L11 NiCu (10$\bar{1}$0) surface, 5.0 Å thin film / PBEsol / surface formation energy: 2.4 J m-2
TiO2 (Pnma), (010) surface, 3.8 Å film / PET-OMAD-S (machine-learned potential) / surface formation energy: 0.4 J m-2 [experiment: TiO2 (rutile, P42/mnm): mean surface energy = 2.2 J/m² (anhydrous surface)]
zinc-blende BP (110) surface, 9.6 Å thin film / MACE-MPA-0+D3(BJ) (machine-learned potential) / surface formation energy: 2.2 J m-2
tetragonal Cs$_{5}$Sr$_{2}$Sb$_{3}$ (100) surface (No. 139), 11.7 Å thin film / AM05 / surface formation energy: 0.3 J m-2
monoclinic TaNbO$_{5}$ (010) surface (No. 11), 3.8 Å thin film / PBEsol / surface formation energy: 0.6 J m-2
tetragonal HfTiRuCu (110) surface (No. 99), 8.8 Å thin film / PBE (remark: doubtful: it includes the strain energy of another functional's geometry) / surface formation energy: 1.8 J m-2
cotunnite-type PbF$_{2}$ (010) surface, 7.7 Å thin film / PET-MAD-S 1.6 (machine-learned potential) / surface formation energy: 0.3 J m-2
hexagonal TiMoN$_{2}$ (11$\bar{2}$0) surface (No. 194), 4.3 Å thin film / PBE / surface formation energy: 2.4 J m-2
monoclinic Pd$_{2}$Ni$_{5}$ (100) surface (No. 12), 12.0 Å thin film / PBEsol / surface formation energy: 2.5 J m-2
B2 CoFe (110) surface, 15.8 Å thin film / PBEsol / surface formation energy: 2.6 J m-2
rhombohedral InGaAsSb (11$\bar{2}$0) surface (No. 160), 4.4 Å thin film / PET-OMAD-S (machine-learned potential) / surface formation energy: 0.4 J m-2
MgZnO2 (Pmc21), (010) surface, 16.8 Å film / LDA (remark: doubtful: it includes the strain energy of another functional's geometry) / surface formation energy: 1.5 J m-2
B2 MgAg (110) surface, 13.9 Å thin film / LDA (remark: doubtful: it includes the strain energy of another functional's geometry) / surface formation energy: 1.1 J m-2
Na3Li3Sb2 (P3m1), (11-20) surface, 12.7 Å film / PBE / surface formation energy: 0.3 J m-2
D023 ZrAl3 (I4/mmm), (100) surface, 10.0 Å film / PBEsol / surface formation energy: 1.9 J m-2
trigonal CoNiSbI (11$\bar{2}$0) surface (No. 156), 3.9 Å thin film / PET-OMat-S (machine-learned potential) / surface formation energy: 0.3 J m-2
cubic BSb (110) surface (No. 216), 7.4 Å thin film / PBEsol / surface formation energy: 1.4 J m-2
In2GaP3 (P3m1), (11-20) surface, 8.1 Å film / MACE-MPA-0 (machine-learned potential) / surface formation energy: 0.5 J m-2
cubic YP (001) surface (No. 225), 22.4 Å thin film / r²SCAN (remark: doubtful: it includes the strain energy of another functional's geometry) / surface formation energy: 0.8 J m-2
trigonal TaNbN$_{2}$ (10$\bar{1}$0) surface (No. 164), 5.0 Å thin film / PET-OMAD-S (machine-learned potential) / surface formation energy: 2.0 J m-2
trigonal CaMn$_{2}$P$_{2}$ (11$\bar{2}$0) surface (No. 164), 5.6 Å thin film / PBE (remark: doubtful: it includes the strain energy of another functional's geometry) / surface formation energy: 1.3 J m-2
trigonal Al$_{2}$NP (11$\bar{2}$0) surface (No. 156), 5.2 Å thin film / LAK (remark: doubtful: it includes the strain energy of another functional's geometry) / surface formation energy: 0.8 J m-2
CaMg2Bi2 (P-3m1), (0001) surface, 15.2 Å film / r²SCAN (remark: doubtful: it includes the strain energy of another functional's geometry) / surface formation energy: 0.5 J m-2
MgZrN2 (R-3m), (11-20) surface, 8.0 Å film / PBEsol (remark: doubtful: it includes the strain energy of another functional's geometry) / surface formation energy: 2.8 J m-2
TiMo5 (P4/mmm), (101) surface, 6.0 Å film / MACE-MPA-0 (machine-learned potential) / surface formation energy: 3.0 J m-2
La3Mg (Pm-3m), (111) surface, 5.8 Å film / PBEsol / surface formation energy: 0.8 J m-2
tetragonal InGa$_{2}$Bi$_{3}$ (100) surface (No. 119), 4.6 Å thin film / PET-OMat-S (machine-learned potential) / surface formation energy: 0.2 J m-2
hexagonal LiC$_{6}$ (10$\bar{1}$0) surface (No. 191), 14.9 Å thin film / MACE-MPA-0 (machine-learned potential) / surface formation energy: 3.6 J m-2
orthorhombic ZrTiN (100) surface (No. 31), 7.9 Å thin film / PBEsol (remark: doubtful: it includes the strain energy of another functional's geometry) / surface formation energy: 2.6 J m-2
hcp Y (11$\bar{2}$0) surface, 7.2 Å thin film / r²SCAN (remark: doubtful: it includes the strain energy of another functional's geometry) / surface formation energy: 1.0 J m-2
orthorhombic Ti$_{2}$CN (100) surface (No. 59), 9.0 Å thin film / PBEsol / surface formation energy: 3.6 J m-2
rhombohedral BaSrNF (11$\bar{2}$0) surface (No. 160), 5.8 Å thin film / PBE / surface formation energy: 0.8 J m-2